Computed values

When Mo2 O7 Zn1 (space group P-421m, no. 113) (ISPIN = 1) is calculated with r2SCAN+U, the formation energy is -1.8 eV/atom.
When Ba1 O5 Si2 (space group P3121, no. 152) is calculated with r2SCAN meta-GGA, the formation energy is -3.1 eV/atom. As measured, Ba1 O5 Si2 (Pnma) has a formation enthalpy of -585.5 kcal/mol (298 K).
We ran r2SCAN+U on Al7 Cr8 O48 Po1 Sb8 (space group Cmm2, no. 35) and found that its formation energy is -2.2 eV/atom.
When Cd1 Hg10 Ru1 S8 Se4 (space group P1, no. 1) (ISPIN = 1) is calculated with r2SCAN+rVV10, the formation energy is -0.2 eV/atom.
When Co10 Sb3 (space group P63/mmc, no. 194) is calculated with r2SCAN meta-GGA, the formation energy is 0.1 eV/atom.
When Al8 Ba1 Cs1 La1 Mg8 N16 Sr1 (space group I-4, no. 82) is calculated with r2SCAN meta-GGA, the formation energy is -1.2 eV/atom.
When rutile VO2 (space group P42/mnm, no. 136) is calculated with GGA-PBEsol, the formation energy is -2.4 eV/atom. When it is measured, the formation enthalpy is -713 kJ/mol (tetragonal).
We ran r2SCAN+rVV10 on Ba2 Gd2 O5 (space group P4mm, no. 99) and found that its formation energy is -3.3 eV/atom.
When N17 Nb5 O4 Ti14 (space group P-1, no. 2) is calculated with r2SCAN meta-GGA, the formation energy is -1.9 eV/atom.
When Mn6 O8 Sn1 (space group Fm-3m, no. 225) is calculated with r2SCAN meta-GGA, the formation energy is -1.8 eV/atom.
When TlGa25SbAs25 (space group R3) is calculated with r2SCANh, the formation energy is -0.4 eV/atom.
When Ba1 Cu1 Ga1 Na2 Si3 (space group Pmn21, no. 31) is calculated with r2SCAN meta-GGA, the formation energy is -0.2 eV/atom.
We ran r2SCAN+rVV10 on Cd1 F1 H1 O1 (space group P63mc, no. 186) and found that its formation energy is -1.7 eV/atom.
When Ca4TiN4 (space group Cmcm) is calculated with r2SCAN meta-GGA, the formation energy is -1.1 eV/atom.
When Bi4GaGe4O14(AsO4) (space group Pm) is calculated with HSE06 hybrid DFT, the formation energy is -1.5 eV/atom.
When ordered Cd0.5Zn0.5Ga2Se2S2 (space group P-42m, no. 111) is calculated with r2SCAN meta-GGA, the formation energy is -0.8 eV/atom.
When As3 Ca3 Cu2 Zn1 (space group P-62m, no. 189) is calculated with HSE06 hybrid DFT, the formation energy is -0.8 eV/atom.
When C2 Hf1 Ti2 Tl2 (space group R-3m, no. 166) is calculated with r2SCAN meta-GGA, the formation energy is -0.6 eV/atom.
When B4 C6 Sc5 Ta3 (space group P3m1, no. 156) is calculated with r2SCAN meta-GGA, the formation energy is -0.8 eV/atom.
We ran r2SCAN meta-GGA on Co8Ni8Ga16H (space group I4mm) (no spin) and found that its formation energy is -0.2 eV/atom.
When Ca9Y2O12 (space group Cmcm) is calculated with HSE06 hybrid DFT, the formation energy is -3.1 eV/atom.
We ran r2SCAN meta-GGA on ordered PdGa0.25Al0.75 (space group R3, no. 146) and found that its formation energy is -0.9 eV/atom.
We ran r2SCAN meta-GGA on O5 Sc2 Se2 Ti2 (space group I4/mmm, no. 139) and found that its formation energy is -2.9 eV/atom.
We ran r2SCAN meta-GGA on 4H-GaAs and found that its formation energy is -0.4 eV/atom. In the lab, GaAs (F-43m) shows a formation enthalpy of -71 kJ/mol (298 K).
When Rb2PbTiO4 (space group R3m) is calculated with r2SCAN meta-GGA, the formation energy is -2.2 eV/atom.
We ran r2SCAN meta-GGA on Ge7 Hf6 Pt7 Sc1 (space group R3, no. 146) and found that its formation energy is -1.1 eV/atom.
When Al6 Ba4 O12 Te1 (space group I-43m, no. 217) is calculated with r2SCAN meta-GGA, the formation energy is -3.2 eV/atom.
When In3 K2 O6 Tl1 (space group C2/m, no. 12) is calculated with r2SCAN meta-GGA, the formation energy is -1.7 eV/atom.
We ran r2SCAN meta-GGA on ThHfC2 (space group R-3m) and found that its formation energy is -0.6 eV/atom.
When Al7 N12 Zr18 (space group Pmma, no. 51) is calculated with GGA-PBEsol, the formation energy is -1.4 eV/atom.
When Bi1 K1 Na11 Nb3 O16 (space group Cm, no. 8) is calculated with r2SCAN meta-GGA, the formation energy is -2.2 eV/atom.
We ran r2SCANh on Ge6 S23 Si6 Te1 (space group P1, no. 1) and found that its formation energy is -0.6 eV/atom.